Q: What does r2SCAN, quasi-harmonic to first order give for ordered Ga<sub>0.75</sub>Al<sub>0.25</sub>N in Pm?
A: The mean linear thermal expansion at 300 K by r2SCAN is 3.6 10⁻⁶/K, the mean linear thermal expansion from 300 to 1000 K by r2SCAN is 5.3 10⁻⁶/K, the mean Grüneisen parameter at 300 K by r2SCAN is 0.85 and the thermal pressure coefficient at 300 K by r2SCAN is 2.14 MPa/K.

Q: What does r²SCAN give for CuHgInTe<sub>3</sub> in Cm (remark: without scattering by electrons)?
A: The lattice thermal conductivity along a at 300 K by the Boltzmann equation in r2SCAN is 1.63 W/(m K), the lattice thermal conductivity along b at 300 K by the Boltzmann equation in r2SCAN is 1.94 W/(m K), the lattice thermal conductivity along c at 300 K by the Boltzmann equation in r2SCAN is 1.59 W/(m K), the mean lattice thermal conductivity with one isotope of each element at 300 K by the Boltzmann equation in r2SCAN is 1.69 W/(m K) and the lattice thermal conductivity in its best direction at 300 K by the Boltzmann equation in r2SCAN is 1.94 W/(m K).

Task: estimate the r²SCAN result for CoFeS<sub>4</sub> in P2<sub>1</sub>/c.
Answer: density 4.94 g/cm³, energy above competing phases 20 meV/atom, cohesive energy 4.00 eV/atom and states at Fermi level 0.25 per eV per atom

Q: What does r²SCAN give for Y2InGa2 in P4/mbm?
A: The volume is 22.9 Å³ per atom.

Task: estimate the r²SCAN result for the CaAuP(10-13) surface in P6<sub>3</sub>/mmc.
Answer: work function 2.81 eV

Q: What does HSE06 give for YSc(BO<sub>3</sub>)<sub>2</sub> in R-3?
A: The computed band gap is 6.65 eV.

As measured, ZnAl2O4 (Fd-3m) has a shear modulus of 95.1 GPa (gahnite, Voigt-Reuss-Hill average, Brillouin scattering) and a Young's modulus of 230 GPa (ceramic).
Q: What does r2SCAN+U give for ZnAl2O4 spinel in Fd-3m?
A: The shear modulus is 110 GPa and the Young's modulus is 282 GPa.

Task: estimate the r²SCAN result for Zr<sub>2</sub>Si in I4/mcm.
Answer: phonon-limited resistivity at 300 K along the best direction in r2SCAN, with any correction for spin-orbit coupling 12.04 μΩ cm

Task: estimate the r2SCAN+rVV10 result for InTeBr in P21/c.
Answer: formation energy -0.69 eV per atom

Task: estimate the r²SCAN result for Cu2GeTe2Se in Imm2.
Answer: volume 25.0 Å³ per atom

Task: estimate the r2SCAN+rVV10 result for orthorhombic InS.
Answer: lattice thermal conductivity in its best direction at 300 K by the Boltzmann equation in r2SCAN 7.94 W/(m K)

Task: estimate the r²SCAN result for SrMg<sub>5</sub>In<sub>2</sub> in Immm.
Answer: redness a* less yellowness b* 1.4